{"formula": "Co6 Ge3 Si3 Zr1", "sg": "P-6m2", "xc": "MACE-MPA-0 (machine-learned potential)", "Hill shear modulus [GPa]": 100.1, "isotropic Young's modulus in the Voigt–Reuss–Hill (VRH) scheme [GPa]": 255.6, "C11 [GPa]": 302.8, "C12 [GPa]": 117.9, "C13 [GPa]": 105.6, "C33 [GPa]": 477.9}
{"formula": "C1 Cl2 P2 Sr2", "sg": "C2/m", "xc": "GGA-PBE", "lattice parameter a [Å]": 8.758, "unit cell dimension b [Å]": 5.222, "cell parameter along the c axis [Å]": 8.775, "theoretical density [g/cm3]": 2.748, "average nearest-neighbor distance ⟨d_NN⟩ [Å]": 2.379, "interaxial angle β in the conventional cell [deg]": 105.5}
{"formula": "Mo1 Nb3 S8", "sg": "P-6m2", "xc": "DFT-LDA", "remark": "doubtful", "mean density of states in a window of roughly ±0.4 eV centred on E_F [states/eV per atom]": 0.529}
{"formula": "As2 Ga1 In1", "sg": "P3m1", "xc": "revTPSS", "volume per atom [Å3/atom]": 25.7}
{"formula": "Ag1 Bi1 O2", "sg": "R-3m", "xc": "SevenNet-0 (machine-learned potential)", "lowest optical-branch frequency at the BZ center (negative for an imaginary mode) [cm⁻¹]": 43.38}
{"formula": "Mo2 Se5 Te3 Zr2", "case": "atomically thin sheet", "xc": "GGA-PBE", "mean density of states in a window of roughly ±0.2 eV centred on E_F [states/eV per atom]": 0.752}
{"formula": "Al1 As1 Ga2 N4", "sg": "P-4m2", "xc": "GGA-PBEsol", "remark": "without LO-TO splitting", "highest Γ-point phonon frequency [cm⁻¹]": 674}
{"formula": "In1 N4 Sc2 Y1", "sg": "P4mm", "case": "at a pressure of 2.5 GPa", "xc": "revPBE", "m_e* [m0]": 0.28}
{"formula": "LaFe3B4O12", "sg": "C2", "xc": "PBE+U", "lattice parameter a [Å]": 7.621, "unit cell dimension b [Å]": 9.716, "cell parameter along the c axis [Å]": 6.171, "interaxial angle β in the conventional cell [deg]": 112.4}
{"formula": "K2AuBi", "sg": "F-43m", "xc": "GGA-PBE", "calculated bandgap [eV]": 0.00}
{"formula": "Ge3 N8 Sn3", "sg": "Pm", "xc": "GGA-PBEsol", "m_e* [m0]": 0.16}
{"formula": "chalcopyrite MgSiN2", "case": "+2.25% biaxial strain in (001), no Poisson relaxation", "xc": "MACE-MPA-0 (machine-learned potential)", "E_strained − E_unstrained [meV/atom]": 12.42, "average of the two in-plane principal stresses (tension taken as positive) [GPa]": 7.831}
{"formula": "Ca2InSbO6", "sg": "P4/mmm", "xc": "r²SCAN", "volume per atom [Å3/atom]": 13.3}
{"formula": "Cd1 La1 Li1 P2", "sg": "Pmmm", "xc": "AM05", "calculated bandgap [eV]": 0.00}
{"formula": "Sn4Ge5C", "sg": "R3m", "xc": "GFN1-xTB (tight binding)", "lowest optical-branch frequency at the BZ center (negative for an imaginary mode) [cm⁻¹]": -108.9}
{"formula": "Fe", "sg": "I4/mmm", "case": "(001) plane strained biaxially by +0.8%", "lab value": "unstrained Fe (native iron, cubic, Im-3m): density = 7.88 g/cm³", "xc": "GGA-PBE", "lattice parameter a [Å]": 2.437, "cell parameter along the c axis [Å]": 3.662, "theoretical density [g/cm3]": 8.530, "average nearest-neighbor distance ⟨d_NN⟩ [Å]": 2.437, "shortest Fe nearest-neighbour distance [Å]": 2.437, "maximum first-shell bond length around iron [Å]": 2.514}